First-principles data

| crystal | space group | case | functional | result |
|---|---|---|---|---|
| NbRh2Cu | P4/mmm | Ni substituting for Cu, 1 in 8 | DFT-r2SCAN | lattice constant a 3.957 Å; lattice constant c 3.573 Å; mean distance from the doped site to its 12 nearest neighbours 2.696 Å; change in volume per atom -0.296 % |
| La₃ZnIn₂ | P4/mmm | - | WC | volume 28 Å³/atom |
| In6TeS2Se3 | Cm | sheet, 2 layers | HSE06+D3(BJ) | mean electron effective mass 0.18 m_e |
| TiGaF6 | R-3 | Sn substituting for Ti, 1 in 4 | DFT-PBEsol | substitution energy 3.1 eV |